compound, space group, method, remark, formation energy [eV per atom]
Tm4Ni3Ga16, P4/mmm, DFT-PBE, -, -0.49
AgH4SbO4, P2/m, LAK, doubtful: it includes the strain energy of another functional's geometry, -0.91